At the hybrid DFT (HSE06) level, Na interstitial migration in 3C-SiC (path: the lowest for long-range travel, charge +1) (remark: not checked against measurements) shows a lowest principal value of the migration dipole tensor, P_saddle − ⟨P_ground⟩ with the ground state averaged over its orientations (positive when it dilates the lattice) of -15.1 eV, an intermediate principal value of the saddle-point elastic dipole tensor relative to the orientation-averaged ground state (positive = expansive) of 9.5 eV and a ΔP_max, largest principal elastic dipole of the transition state after subtracting the orientation-averaged ground-state dipole (positive for dilatation of the crystal) of 9.5 eV.